[optB88-vdW//rev-vdW-DF2] *CCHCHCCCHO + *O → *CCHCHCCCO + *OH on Mo(111) (remark: the same calculation in rev-vdW-DF2 missed its lab check): ETS − EIS, with the reactants adsorbed separately as the initial state = 1.43 eV
[r2SCAN] alpha-Al2O3, complex of a gallium-on-aluminum substitution and a nitrogen-on-oxygen substitution (GaAl–NO), q = -1 (remark: such values missed their lab check): defect-induced change in the 1s binding energy of one oxygen atom 3.1 Å from the center of the defect (initial-state model, relative to the perfect crystal) = -0.49 eV, defect-induced change in the 1s binding energy of one oxygen atom 3.3 Å from the center of the defect (initial-state model, relative to the perfect crystal) = -0.70 eV, defect-induced change in the 1s binding energy of one oxygen atom 3.4 Å from the center of the defect (initial-state model, relative to the perfect crystal) = -0.61 eV
[transition-state theory on r²SCAN+rVV10] bare Ru(0001) slab, reaction Hf(OiPr)4 → C12H27HfO4* + H* (by C-H scission; Hf(OiPr)4 = tetraisopropoxohafnium) at a full inhibitor layer of aniline (bound by aniline → C6H6N* + ½ H2; 1.9 per nm²), less one molecule per cell,, surface cell area 1.57 nm², p = 10 Pa (remark: not checked against measurements; assumes that the H is carried off; with estimated vibrations): log10 of the net turnover frequency in s⁻¹ at 150 °C, neglecting competing reactions = 2.4, log10 of the net turnover frequency in s⁻¹ at 250 °C, neglecting competing reactions = 3.9, log10 of the net turnover frequency in s⁻¹ at 350 °C, neglecting competing reactions = 4.0
[r²SCAN ΔSCF on HSE06 geometries] amorphous In3GaZn2O8 capped with amorphous Al2O3, O atom (bonded to 1 Al at 1.90 Å and 2 In at 2.00 to 2.10 Å; 2.8 Å from the defect's centre; 0.6 Å into the amorphous In3GaZn2O8 from the interface) at an O vacancy with added F (charge +1; 2.6 Å into the amorphous In3GaZn2O8 from the interface) in a stack (remark: atoms' shifts narrowly missed their lab check; one small model of the interface): O 1s chemical shift relative to the same atom in the absence of the defect = 0.67 eV
[r2SCAN] F on O's site in amorphous InGaZnO4 of low density (5.24 g/cm³), at an O site originally bonded to Zn at 2.02 Å, Zn at 2.04 Å, In at 2.22 Å, In at 2.23 Å (remark: a learned potential made the glass; not checked against measurements; one site in one model): O-vacancy filling reaction energy vs. ½F2 (q_empty = 0, q_filled = +1, EF at CBM, favorable below zero) = -5.20 eV, O-vacancy filling reaction energy vs. ½F2 (q_empty = +2, q_filled = +1, EF at CBM, favorable below zero) = -4.91 eV
[r²SCAN ΔSCF on HSE06 geometries] HfO2/SiO2/Si(001) stack with Al doping in the dielectric, O atom (bonded to 2 Si at 1.61 Å with an angle of 141°; 3.0 Å into the amorphous SiO2 from the Si/SiO2 interface at the channel's upper face) in a stack (remark: atoms' shifts narrowly missed their lab check; one small model of the interface): O 1s core-level shift (CLS) from the average BE inside the amorphous SiO2 covering the channel's upper face = -0.11 eV
[PBE0-D3(BJ)//ωB97X-D3(BJ)] gaseous Ru(EtCp)(CO), name: carbonyl(ethylcyclopentadienyl)ruthenium (remark: not checked against measurements): vertical ionization energy = 6.49 eV, ionization energy (adiabatic) = 6.29 eV, electron affinity (vertical) = 0.90 eV, AEA = 1.17 eV, vertical photodetachment energy of the anion = 1.32 eV
[r²SCAN+rVV10] In0.5Ga0.5P(001)-2×2:H, reaction Zn(CH3)2(g) + H* → ZnCH3* + CH4(g) (exchange with a surface group; the molecule's C atom bonds to the surface group's H atom, and the rest of the molecule stays on the surface) at a surface P atom, one hydrogen atom per dimer, 1.28 nm² surface cell (remark: not checked against measurements; one random arrangement of the alloy): barrier height referenced to the adsorbed state = 0.91 eV, transition state energy with respect to the isolated reactants = 0.29 eV, Ea,rev (from adsorbed products) = 1.62 eV, ΔE‡_overall, largest rise from any state to a subsequent one, desorption step included = 0.91 eV